Simulation summary

r2SCAN+U+rVV10 run on dittmarite-type NH₄MnPO₄·H₂O finished: switching barrier upper bound = 228 meV/atom, polar well depth upper bound = 228 meV/atom, ideal switching field upper bound = 103 MV/cm, non-polar reference's energy above the crystal = 228 meV/atom
r2SCAN+rVV10 run on Ga₂Se₅ (C2/m) (remark: has imaginary modes) finished: most imaginary phonon frequency = -67 cm-1, highest phonon frequency = 314 cm-1
r2SCAN with spin–orbit coupling run on Ba₂InSbS₅ (Cmc2₁), conduction-band electrons finished: Seebeck coefficient at 900 K (doping 1e+18 per cm³) = -679 μV/K, Seebeck coefficient at 900 K (doping 1e+19 per cm³) = -481 μV/K, Seebeck coefficient at 900 K (doping 1e+20 per cm³) = -284 μV/K, Seebeck coefficient at 900 K (doping 1e+21 per cm³) = -96 μV/K
r2SCAN meta-GGA run on BaAl₄O₇ (C2/c), at 300 K finished: cubic forces at classical thermal displacements percent of harmonic = 14, four phonon percent of heat carrying phonons scattering = 5, tunnelling percent of conductivity = 8